Computed values

Compound  Symmetry  Case  Theory  Conduction band minimum below the vacuum level [eV]  experiment
wurtzite AlAs (11-20)  P63mc  12.0 Å thick film  PBE+D3(BJ)-ATM  3.83  AlAs (zincblende, F-43m): electron affinity 3.5 eV (298 K)